hybrid DFT (HSE06) run on zinc azide (20-1) (C2), a half-occupied layer of N termination above N, from the bulk band edges finished: IP = 7.5 eV